Computed values

PtMo3V4 [No. 123]
functional: DFT (r2SCAN)
dNN(V–Mo): 2.62 Å
dNN(V–Pt): 2.67 Å

SnMo3N [No. 221]
functional: DFT (r2SCAN)
lightness (L*): 83
redness (a*): 5
color parameter b*: 2
chroma C*: 6

W2La2C3 [No. 12]
functional: DFT (r2SCAN)
formation energy: -0.2 eV/atom

β-triniobium octabromide
functional: r2SCAN+rVV10
average Bader volume of Nb: 14.3 Å3
average Bader volume of Br: 30.1 Å3